Simulation summary

amorphous In-Zn mixed oxide with a molar In-to-Zn ratio of 5:1, In atom (bonded to 6 O; to 5 O without the defect; 3.37 Å from the defect) at interstitial H (charge +1; as a hydroxyl; nearest metals Zn at 2.5 Å, In at 2.6 Å, In at 2.7 Å, In at 2.9 Å and In at 3.1 Å)
functional: HSE06 on r2SCAN geometries
remark: such values missed their lab check, which had only other elements; a learned potential made the glass
¹¹⁵In quadrupole coupling C_Q (eQV_zz/h): 234 MHz